Calculated properties

## ordered InP0.125As0.875 [I-42m], at 2 GPa
PBEsol results
relative volume change: -3.192 %

## sudburyite (PdSb), at 1 GPa
PBEsol results
relative volume change: -0.804 %

## Sn2Si3Ge4C [P3m1], at 2 GPa
PBE results
relative volume change: -2.913 %

## ZnIn2SnO6 [P-6m2], at 3 GPa
PBE results
relative volume change: -2.074 %

## Al6CuIr [P-6m2], at 2.5 GPa
PBE results
relative volume change: -2.097 %

## InAg2Ni [P3m1], at 4 GPa
PBEsol results
relative volume change: -3.381 %

## TaNbN2 [P3m1], at 5 GPa
r2SCAN results
relative volume change: -1.986 %

## Hf2LaNaO6 [P4/mmm], at 9 GPa
PBE results
relative volume change: -4.720 %

## AlGa2ScN4 [P3m1], at 16 GPa
PBE results
relative volume change: -7.947 %

## ZrO2 [P4_2/nmc], at 3 GPa
PBEsol results
relative volume change: -1.537 %

## tetragonal scheelite NaO4I, at 12 GPa
PBE results
relative volume change: -20.96 %

## Ge2Sc2Te5 [R3m], at 0.5 GPa
rev-vdW-DF2 results
relative volume change: -1.595 %

## MgZn5O6 [R3], at 2 GPa
PBE results
relative volume change: -1.502 %

## InNaO2 [R-3m], at 20 GPa
PBE results
relative volume change: -14.52 %

## Bi3Mg2Ba3 [P-4m2], at 1.5 GPa
PBE results
relative volume change: -6.477 %

## ZnHgSTe [P3m1], at 3 GPa
PBEsol results
relative volume change: -5.277 %

## NbBiLi2Se6 [P4/m], at 2 GPa
PBEsol results
relative volume change: -3.258 %

## Bi2LiKO6 [R32], at 9 GPa
PBEsol results
relative volume change: -7.328 %

## BiCa4As [I4mm], at 1.5 GPa
PBEsol results
relative volume change: -3.728 %

## SnTaCa2O6 [P4/mmm], at 10 GPa
LDA results
relative volume change: -5.016 %

## CoNiAl2 [P4/mmm], at 4.5 GPa
PBEsol results
relative volume change: -2.324 %

## RuBiO3 [P4mm], at 5 GPa
rev-vdW-DF2 results
relative volume change: -3.121 %

## TaScPb2O6 [P4/mmm], at 4 GPa
r2SCAN results
relative volume change: -2.166 %

## ordered W0.5Mo0.5Co3 [P-6m2], at 10 GPa
PBEsol results
relative volume change: -3.079 %